DFT results

[r²SCAN] CsRe(PO4)2 (P-3): calculated E_gap = 0.44 eV
[r²SCAN] monoclinic U₂Pt₃Al(101̄) surface (C2/m): specific surface energy = 1.13 J m-2
[r²SCAN+rVV10] cubic HfRhCu₂(210) surface (F4̄3m): specific surface energy = 2.07 J m-2
[r²SCAN] monoclinic Bi₅Ir₂O₁₂(101̄) surface (C2/m): adsorption energy of intact H₂ (r²SCAN) = -0.08 eV
[r²SCAN+rVV10] α-zirconium molybdate: crystal density = 4.05 g cm⁻³, energy above the convex hull of competing phases = 29 meV atom⁻¹, cohesion energy = 6.24 eV per atom; vs measured: ZrMo2O8 (phase not stated): density 3.9 g/cm³
[revTPSS] tetragonal Co₄Pd₃ (I4/mmm): net spin moment = 1.15 μB/atom
[r²SCAN] orthorhombic HfZrN (Pmn2₁): crystal density = 9.99 g cm⁻³, energy above the convex hull of competing phases = 3 meV atom⁻¹, cohesion energy = 6.98 eV per atom, density of states at the Fermi energy = 0.42 per eV per atom
[HSE] orthorhombic Ag₃PTe₄ (Pmn2₁): calculated E_gap = 0.74 eV
[r²SCAN+U] orthorhombic nickel arsenate(130) surface (remark: with the H2O and NH3 split): H₂O adsorption energy minus NH₃ adsorption energy on a metal/metalloid cation = -0.08 eV
[r²SCAN] CaIrZn2 (Pnma): average volume per atom = 18.9 Å³ per atom
[r²SCAN+rVV10] monoclinic W₂NCl₉ (P2₁/c): formation enthalpy = -1.07 eV per atom
[r²SCAN+rVV10] monoclinic Ba₃CaGe₂ (P2₁/m): compression modulus = 29 GPa